ErTiGe [P4/nmm], (101) surface, ending in half a plane of Ge over Ti by r²SCAN => work function 4.53 eV
HfTiCu2Sn4 (100) [#99], terminated by TiCuSn2 over HfCuSn2 by r²SCAN => work function 4.47 eV
Sr3TiRuO7 (101) [#107], terminated by Sr over O, Sr, O and RuO by r²SCAN => work function 2.02 eV
Ti3B4 (101) [#71], terminated by B over Ti and B by r²SCAN => work function 4.99 eV
LaRhSi3 (100) [#107], terminated by LaRhSi3 over LaRhSi3 by r²SCAN => work function 3.85 eV
La6SiSe2S3 (100) [#12], terminated by La2SeS over La2SiS by r2SCAN+rVV10 => work function 2.38 eV
MoAl4 [Cm], (010) surface, ending in Al over 2 Al by r²SCAN => work function 3.95 eV
Ba5Mg2 [Ibam], (021) surface, ending in Ba over Ba and BaMg2 by r²SCAN => work function 2.42 eV
Y3Ru4Ge13 (110) [#223], terminated by half a layer of Ru2Ge over 3 Ge by r²SCAN => work function 4.09 eV
antiperovskite Mn3SnN (111), terminated by Mn3Sn over N by r²SCAN => work function 4.28 eV
Ti4GaC2 (021) [#63], terminated by Ga over Ti by r²SCAN => work function 3.87 eV
ErIrGe2 (001) [#71], terminated by half a layer of Er over 2 Ge by r²SCAN => work function 2.89 eV